Calculated properties

Within DFT (r2SCAN), Hf$_2$MoMn$_3$ intermetallic (R$\bar{3}$m) is found to have a minimum molybdenum–manganese bond distance d$_{min}$ of 2.50 angstrom and a minimum hafnium–manganese bond distance d$_{min}$ of 2.91 angstrom.
Within r²SCAN+rVV10, Rb6HCl5 (C2/m) is found to have a conduction-band density-of-states effective mass of 1.0 m_e, a 300 K effective density of conduction-band states N$_C$ of 2.6e+19 cm^-3, an energy offset of the second conduction band from the first of 0.92 eV, a hole effective mass m$_p$* of 35 m_e, a hole density-of-states effective mass of 19 m_e and an effective DOS N$_v$ (T = 300 K) of 2e+21 cm^-3.
Within DFT (r2SCAN), Ag2ThF6 (Immm) is found to have a formation energy per atom of -2.96 eV per atom.
GeN$_2$I$_2$ (C2/m) was studied in r²SCAN+rVV10, where its formation energy per atom equals -0.19 eV per atom.
Within r²SCAN+rVV10, TlHgCdCl5 (C2/c) is found to have a minimum mercury–chlorine bond distance d$_{min}$ of 2.50 angstrom, a minimum cadmium–chlorine bond distance d$_{min}$ of 2.54 angstrom and a minimum thallium–chlorine bond distance d$_{min}$ of 3.08 angstrom.
Within DFT (r2SCAN), Na$_2$Cu(AsO$_4$)(CO$_3$) (P2$_1$/m) is found to have a number of 4p electrons per arsenic atom in filled states of 1.2, an As 4p-band center vs. VBM (occupied states) of -4.57 eV, a number of 2p electrons per oxygen atom in filled states of 4.9 and an O 2p-band center vs. VBM (occupied states) of -2.65 eV.
Within DFT (r2SCAN), magnesium copper silicide (MgCu$_2$Si$_2$) (I4/mmm) is found to have an absorption cross section per unit volume of a small sphere in water from 400 to 700 nm of 15 μm²/μm³ and an absorption cross section per unit volume of a small sphere in water from 700 to 1350 nm of 8.9 μm²/μm³.
Tm2YbSe4 (Pnma) was studied in r²SCAN+rVV10, where its DOS(E$_F$) equals 0.34 per eV per atom.
Within r²SCAN+rVV10, cesium zinc chromium sulfide (Cs$_2$ZnCrS$_4$) (Fddd) is found to have a hole effective mass along b of 9.9 m_e, an effective mass of holes in the a direction of 26 m_e and a hole effective mass along the c axis of 38 m_e.
Ta$_3$B$_2$As (P6$_3$/mmc) was studied in DFT (r2SCAN), where its number of 5d electrons per tantalum atom in filled states equals 3.9, its DOS-weighted average of E − E$_F$ over occupied Ta 5d states equals -3.39 eV, its number of 2p electrons per boron atom in filled states equals 2.6, its DOS-weighted average of E − E$_F$ over occupied B 2p states equals -3.29 eV, its number of 4s electrons per arsenic atom in filled states equals 1.5 and its DOS-weighted average of E − E$_F$ over occupied As 4s states equals -11.94 eV.
Within DFT (r2SCAN), barium silver phosphide (Ba$_4$AgP) (P4/mmm) is found to have a formation energy per atom of -0.55 eV per atom.
lead oxide (Pb$_2$O$_3$) (Pnma) was studied in DFT (r2SCAN), where its bandgap pressure coefficient α$_P$ equals 9.3 meV/GPa, its calculated volumetric deformation potential of the energy gap equals -1.18 eV, its calculated derivative of the smallest direct gap with respect to ln V equals -1.43 eV and its bulk modulus B equals 128 GPa.
Within DFT (r2SCAN), Mn3B2 (P4/mbm) is found to have a free-carrier plasma energy without interband screening of 3.58 eV, an unscreened plasma energy (minimum over polarisation directions) of 3.37 eV, an energy of the lowest plasmon mode of 12.15 eV, a localised surface plasmon Q factor (−ε$_1$/ε$_2$) for 633 nm light of 0.26, an opaque-surface solar absorptance α$_{sol}$ of 38 % and a visible light transmittance of a 10 nm film of 21 %.
sodium magnesium aluminum chloride (NaMgAlCl$_6$) (P$\bar{3}$1c) was studied in DFT (r2SCAN), where its average volume of sodium atoms by Bader partitioning equals 9.7 Å3, its average volume of magnesium atoms by Bader partitioning equals 5.5 Å3, its average volume of aluminum atoms by Bader partitioning equals 4.2 Å3 and its average volume of chlorine atoms by Bader partitioning equals 31.0 Å3.
Within DFT (r2SCAN), Ti$_2$PdPtGa$_2$ intermetallic (P$\bar{6}$m2) is found to have a formation energy per atom of -0.79 eV per atom.
Within DFT (r2SCAN), CsUTeO$_6$ (Imma) is found to have a U-projected spin moment magnitude from a calculation with spin-orbit coupling of 0.82 μB.
CaIr$_4$In$_2$Sn$_4$ intermetallic (I$\bar{4}$2m) was studied in hybrid DFT (HSE06), where its calculated E$_{gap}$ equals 0.08 eV.
Hf$_4$AlC$_2$Bi (P$\bar{6}$m2) was studied in DFT (r2SCAN), where its Im ε$_{inter}$ at ħω = 0.5 eV equals 63, its Im ε$_{inter}$ at ħω = 0.75 eV equals 47, its Im ε$_{inter}$ at ħω = 1 eV equals 28, its Im ε$_{inter}$ at ħω = 1.25 eV equals 25, its Im ε$_{inter}$ at ħω = 1.5 eV equals 22 and its Im ε$_{inter}$ at ħω = 2 eV equals 16.
thallium mercury zirconium chloride (Tl$_2$HgZrCl$_6$) (R3) was studied in r²SCAN+rVV10, where its number of 6s electrons per thallium atom in filled states equals 2.0, its Tl 6s-band center vs. VBM (occupied states) equals -3.05 eV, its number of 6p electrons per thallium atom in filled states equals 0.8, its number of 5d electrons per mercury atom in filled states equals 10, its Hg 5d-band center vs. VBM (occupied states) equals -3.92 eV and its number of 4d electrons per zirconium atom in filled states equals 2.4.
barium vanadium oxide (BaV$_4$O$_8$) (C2/m) was studied in r²SCAN+U, where its K$_0$ equals 79 GPa.
Within DFT (r2SCAN), CaPt$_2$GaAl intermetallic (I$\bar{4}$m2) is found to have a free-carrier plasma energy without interband screening of 6.02 eV, an unscreened plasma energy (minimum over polarisation directions) of 4.69 eV, an energy of the lowest plasmon mode of 13.88 eV, a localised surface plasmon Q factor (−ε$_1$/ε$_2$) for 633 nm light of 1.2, an opaque-surface solar absorptance α$_{sol}$ of 29 % and a visible light transmittance of a 10 nm film of 38 %.
Within DFT (r2SCAN), indium gallium tungsten oxide (InGaWO$_6$) (P$\bar{3}$1c) is found to have an O NQCC (absolute value) of 2.68 MHz and a highest pure quadrupole resonance frequency of oxygen of 0.715 MHz.
Within DFT (r2SCAN), zirconium tin sulfide (Zr$_5$Sn$_3$S) (P6$_3$/mcm) is found to have a shear elastic modulus of 75.6 GPa, an E of 188 GPa, a negative ratio of transverse to axial strain of 0.24, a mass density of 7.38 g cm⁻³, a bulk modulus B of 121 GPa and a universal elastic anisotropy index of 0.02.
Within r²SCAN+rVV10, Cs3Sc2NpSe6 (C2/m) is found to have a Np-projected spin moment magnitude from a calculation with spin-orbit coupling of 3.55 μB.